First-principles data

clean (110) surface of molybdenum, F atom (bonded to Ti) of intact adsorbed TiF4, 0.89 nm⁻² coverage by r2SCAN+rVV10 -> bond length d(F-Ti) 1.77 angstrom, vertical offset Δz from the highest non-H atom of the pre-adsorption surface 3.5 angstrom